Computed values

## LaHBr2 (#194)
r2SCAN+rVV10 results
remark: without LO-TO splitting
highest zone-center phonon: 1019 cm-1

## Sr2CaAl2P4 (#12)
DFT-r2SCAN results
remark: without LO-TO splitting
highest zone-center phonon: 461 cm-1

## La4Cu6MgS10 (#2)
DFT-r2SCAN results
remark: without LO-TO splitting
highest zone-center phonon: 337 cm-1

## CaBi2O4 (#12)
DFT-r2SCAN results
remark: without LO-TO splitting
highest zone-center phonon: 517 cm-1

## RuIrF6 (#149)
DFT-r2SCAN results
remark: without LO-TO splitting
highest zone-center phonon: 557 cm-1

## KNOF2 (#62)
DFT-r2SCAN results
remark: without LO-TO splitting
highest zone-center phonon: 2061 cm-1

## Ag2CuAsO4 (#1)
DFT-r2SCAN results
remark: without LO-TO splitting
highest zone-center phonon: 824 cm-1

## ZnIn2Te3Se (#1)
r2SCAN+rVV10 results
remark: without LO-TO splitting
highest zone-center phonon: 197 cm-1